First-principles data

Calculations on InGe2NbO8 in I-4m2 with mBJ yield an electron effective mass of 2.44 m_e. With PBEsol+U, we obtain for BaSrCu4O4 in I-4m2 an electron effective mass of 0.53 m_e. Calculations on BiSbSeTe2 in P21/m with r²SCAN+D3(BJ) yield an electron effective mass of 0.10 m_e. With DFT (LDA), we obtain for ordered Cd0.25Hg0.75I2 in Pmm2 an electron effective mass of 0.18 m_e. With DFT-PBE, we obtain for MgCdZn2O4 in Amm2 an electron effective mass of 0.18 m_e. Calculations on Cd2InSbS4Br2 in Cm with DFT-PBEsol yield an electron effective mass of 0.34 m_e. With AM05+U, we obtain for Sr2MnSnO6 in P-3m1 an electron effective mass of 1.48 m_e. With DFT-PBEsol, we obtain for Cs2Mg2BrCl2I3 in Pm an electron effective mass of 0.30 m_e. Calculations on LaY5Ta2O14 in C2/m with DFT-PBEsol yield an electron effective mass of 1.86 m_e. With DFT-PBEsol, we obtain for Ga2AlAs3 in Pm an electron effective mass of 0.05 m_e. With SCAN, we obtain for ordered Sn0.5Ge0.5Se in P21/m an electron effective mass of 0.22 m_e. With DFT-PBEsol, we obtain for GeWO5 in Cm an electron effective mass of 1.40 m_e. With DFT-PBE, we obtain for Sr4Hf2ZrSnO12 in P2/m (remark: doubtful) an electron effective mass of 0.45 m_e. With DFT (LDA), we obtain for Cu4Bi3SbS8 in Pm an electron effective mass of 0.46 m_e. With LDA (VWN), we obtain for a sheet of diantimony tritelluride (Sb2Te3) in R-3m (2-layer) an electron effective mass of 0.08 m_e. Calculations on InAlGaAs3 in C2221 with DFT-r2SCAN yield an electron effective mass of 0.07 m_e.